DFT results

fluorinated monoclinic HfO2(001) surface with 7.6 bridging F atoms per nm², surface Hf atom (bonded to 4 O, 2 F and H; 1.1 Å below the adsorbate-free surface's top heavy atom) beside intact adsorbed SiH4, adsorption density 0.95 nm⁻²
functional: r2SCAN ΔSCF on r2SCAN+rVV10 geometries
remark: its lab check passed, but had no case like this; one of several forms of this termination; the surface is metastable, as it has a lower form; its calibration, in a metal, may not carry over; less sure for a transition metal in a compound
Hf 4f7/2 core-level binding energy (CLBE, from the surface's pre-adsorption vacuum level, aligned to one measured peak): 22.70 eV

NH2/NH-terminated β-Si3N4(0001) with 6.0 NH2 nm⁻² and 6.0 NH nm⁻², Hf atom (in Cl3H5HfN3Ti; bonded to 3 N, and to 3 N of the surface) of the adsorbed product of the step Hf-N-H* + TiCl4 → Hf-N-TiCl3* + HCl (earlier: HfCl4 binds at N-H and loses Cl as HCl, then NH3 replaces the grafted group's Cl with NH2, releasing HCl (three times)), adsorption density 0.67 nm⁻²
functional: HSE06 ΔSCF on r2SCAN+rVV10 geometries
remark: its lab check passed, but had no case like this; its calibration, in a metal, may not carry over; the product may have lower forms; less sure for a transition metal in a compound
Hf 4f7/2 core-level binding energy (CLBE, from the surface's pre-adsorption vacuum level, aligned to one measured peak): 19.51 eV